[r2SCAN] LaNiIn3 [Pnma, No. 62]: mean Bader charge (La) = 1.33 e, mean Bader charge (Ni) = -0.62 e, mean Bader charge (In) = -0.24 e
[r2SCAN] CaIrSi [P4/nmm, No. 129]: mean Bader charge (Ca) = 1.33 e, mean Bader charge (Ir) = -1.53 e, mean Bader charge (Si) = 0.20 e